| Crystal | Space group | Functional | Formation energy [eV per atom] | experimental value |
|---|---|---|---|---|
| MoO2Cl2 | Fmm2 | vdW-DF3-opt2 | -1.63 | MoO2Cl2 (phase not stated): formation enthalpy -171.4 kcal/mol (298 K) |
| Ba2SrInO | No. 123 | r2SCAN+rVV10 | -1.45 | - |
| PtCrO4 | No. 10 | DFT (r2SCAN) | -1.38 | - |
| potassium trimolybdate (K2Mo3O10) | No. 42 | DFT (r2SCAN) | -2.11 | - |
| Li4Ru5Ge3 | No. 156 | DFT (r2SCAN) | -0.17 | - |
| Mn7TeO12 | No. 148 | DFT (r2SCAN) | -1.85 | - |
| dimanganese phosphide (Mn2P) | No. 129 | DFT (r2SCAN) | -0.55 | - |
| Ni2SbTe3 | P21 | r2SCAN+rVV10 | -0.20 | - |
| Yb2AlTaO6 | No. 225 | DFT (r2SCAN) | -3.26 | - |
| TiNbZn | No. 194 | DFT (r2SCAN) | -0.12 | - |
| SrMgSnS4 | No. 82 | DFT (r2SCAN) | -1.36 | - |
| C5H10PN | No. 1 | r2SCAN+D4 | -0.08 | - |
| K2Ba2Te2O9 | No. 164 | DFT (r2SCAN) | -1.86 | - |
| nickel sesquioxide (Ni2O3) | No. 148 | r2SCANh | -1.17 | Ni2O3 (phase not stated): formation enthalpy -490 kJ/mol (298 K) |
| K2AgF6 | C2/m | hybrid DFT (HSE06) | -1.79 | - |
| CaPdIn4 | No. 63 | DFT (r2SCAN) | -0.53 | - |
| Lu2MnSe4 | Fd-3m | DFT (r2SCAN) | -1.76 | - |
| Ni2PbSb | No. 187 | DFT (r2SCAN) | -0.10 | - |
| Ba3Fe2O8 | No. 5 | DFT (r2SCAN) | -2.21 | - |
| TlLuTe2 | R-3m | DFT (r2SCAN) | -1.17 | - |
| KNiMnOF5 | No. 44 | r2SCAN+U | -2.39 | - |
| sodium rhodanide (NaSCN) | No. 62 | DFT-PBE | -0.35 | formation enthalpy -41.73 kcal/mol (thiocyanate, 298 K) |
| Li2YCo3O8 | No. 166 | DFT (r2SCAN) | -1.87 | - |
| Ca2GaTaO6 | No. 148 | DFT (r2SCAN) | -3.03 | - |
| Pr3Ni4Ge4 | No. 71 | DFT-PBE | -0.69 | - |
| TiVO4 | No. 65 | r2SCAN+rVV10 | -3.00 | - |
| iron dititanate (FeTi2O5) | No. 1 | r2SCAN+U | -2.82 | - |
| LiHoO2 | No. 156 | DFT (r2SCAN) | -3.15 | - |
| Al2SnO5 | No. 15 | DFT (r2SCAN) | -2.72 | - |
| Ni2PdO3 | No. 164 | DFT (r2SCAN) | -0.81 | - |
| sodium metaborate (NaBO2) | No. 167 | hybrid DFT (HSE06) | -2.34 | formation enthalpy -977 kJ/mol (298 K) |
| MnSb2O6 | P-31m | DFT (r2SCAN) | -1.65 | - |